With r²SCAN, we obtain for LuAu<sub>2</sub>In (space group Fm-3m, no. 225) a formation energy of -0.73 eV per atom.

With HSE12s, we obtain for LiAu2SbS4 (space group I-4) a calculated lowest direct band-gap energy E<sub>dir</sub> of 1.078 eV and a harmonic mean of the directional hole effective masses of 0.547 mₑ.

Calculations on CuNiP (space group F-43m, no. 216) with rSCAN yield a density of states within about 0.2 eV of the Fermi energy of 0.549 states/eV per atom and a ⟨v<sub>F</sub>⟩ of 6.736 10⁵ m/s.

Calculations on LaTiCu<sub>2</sub>Ga (space group I-4m2, no. 119) with r²SCAN yield a formation energy of -0.27 eV per atom.

Calculations on MnGaSi (space group I4/mmm, no. 139) with PBEsol yield a stiffness matrix element C33 of 260.1 GPa, a stiffness matrix element C44 of 59.30 GPa, a VRH Poisson's ratio of 0.278, a speed of sound (longitudinal, polycrystalline) of 6.318 km s⁻¹, a transverse elastic wave velocity in the polycrystal of 3.503 km s⁻¹ and a Debye temperature from elastic constants of 492.2 K.

With vdW-DF2, we obtain for ZrAg<sub>5</sub> (space group P4/mmm, no. 123) a formation energy of -0.01 eV per atom.

When ZnS (8H, P63mc) at ambient pressure is measured, the band gap is 3.83 eV. Calculations on 8H-ZnS (12 GPa) with r²SCAN+D4 yield a calculated lowest direct band-gap energy E<sub>dir</sub> of 3.323 eV.

Calculations on Y<sub>2</sub>Se<sub>3</sub> (space group P-3m1, no. 164) with LC-ωPBE yield a calculated lowest direct band-gap energy E<sub>dir</sub> of 6.736 eV.